DFT results

When PdNi2 (P-3m1) is calculated with PBE, the density of states within about 0.4 eV of the Fermi level is 1.450 states/eV per atom, the spin polarisation near the Fermi level is -66.44 % and the largest spin moment on one atom is 0.782 μB.
We ran r2SCAN on In on the Al site in MgAl (R-3m) (1 of 16 replaced) and found that its density of states within about 0.4 eV of the Fermi level is 0.408 states/eV per atom.
We ran AM05 on hexagonal rhenium diboride (P63/mmc) (remark: doubtful: it includes the strain energy of another functional's geometry) and found that its energy of formation is -0.46 eV/atom.
We ran PBEsol on HfCoNiSi2 (P4/nmm) and found that its energy of formation is -0.84 eV/atom.
When Co3Ni2Si10(001) (C2/m) (8.0 Å slab) is calculated with r2SCAN, the mean distance to the nearest neighbour is 2.288 Å, the distance between the film's outermost nuclei is 7.102 Å and the shortest distance between two atoms is 2.268 Å.
When the (11-20) surface of NiCu (P-6m2) (8.6 Å film) is calculated with r2SCAN, the net moment is 0.26 μB/atom.
We ran SevenNet-0+D3(BJ) (machine-learned potential) on cristobalite-type boron arsenate(100) (4.6 Å slab) and found that its surface energy is 1.52 J/m2.
When the (110) surface of thortveitite-type In2Ge2O7 (C2/m) (5.2 Å film) is calculated with LDA (remark: doubtful: it includes the strain energy of another functional's geometry), the surface energy is 1.23 J/m2.
We ran PBE on the (010) surface of Cu2SnS3 (Cc) (11.3 Å film) (remark: doubtful: it includes the strain energy of another functional's geometry) and found that its surface energy is 0.40 J/m2.
We ran PET-MAD-S 1.6 (machine-learned potential) on ordered ZrMo1.5W0.5N3 (Cm) and found that its energy of formation is -0.85 eV/atom.
When a slab model of the (010) surface of strontium dichloride (approximately 13 Å thick, with F on the outermost Cl sites) is calculated with PBEsol, the electron affinity is 1.45 eV.
When TiTaGe2Si2(100) (C2) (10.6 Å slab) is calculated with PBEsol, the surface energy is 1.93 J/m2.